DFT results

When PoGa2S4 [#87] ((001) plane strained biaxially by +1.2%) is calculated with DFT (PBEsol) (remark: without LO-TO splitting), the ω_max(Γ) is 392 cm-1.
We ran DFT (PBEsol) on KRhSe2 [#164] (remark: without LO-TO splitting) and found that its ω_max(Γ) is 239 cm-1.